Within r2SCAN+U, Ba2SrCr2O6 (I4/mmm, #139) is found to have an electron mass (in the ab plane) of 0.56 m_e.

BaLaMnSnO6 (Cm, #8) was studied in r2SCAN+U, where its electron mass (at 6° from the normal to the bc plane) equals 0.92 m_e, its electron mass (along b) equals 1.1 m_e and its electron mass (at 6° from c) equals 1.7 m_e.

Ba5In2P6 (Pbam, #55) was studied in r2SCAN+rVV10, where its electron mass (along c) equals 0.22 m_e, its electron mass (along b) equals 0.75 m_e and its electron mass (along a) equals 1.2 m_e.

CaHCl3 (P21/c, #14) was studied in r2SCAN+rVV10, where its electron mass (at 6° from the normal to the bc plane) equals 6.2 m_e, its electron mass (at 6° from c) equals 6.7 m_e and its electron mass (along b) equals 7.4 m_e.